compound & symmetry & case & method & photon energy of the first bright exciton (counted from HSE06's gap) [eV] \\
\hline
ordered RbMg$_{0.5}$Cd$_{0.5}$Br$_{3}$ & P4/m, no. 83 & gap: HSE06 & the Bethe-Salpeter equation (on r2SCAN's bands, from HSE06's gap) & 3.03 \\
hexagonal La2O3 & P-3m1 & gap: HSE06 & the Bethe-Salpeter equation (on r2SCAN's bands, from HSE06's gap) & 4.89 \\
CaLu$_{2}$O$_{4}$ & Fd$\bar{3}$m, no. 227 & gap: HSE06 & the Bethe-Salpeter equation (on r2SCAN's bands, from HSE06's gap) & 5.05 \\
Rb2AgBiI6 & P-3 & gap: HSE06 & the Bethe-Salpeter equation (on r2SCAN's bands, from HSE06's gap) & 2.53 \\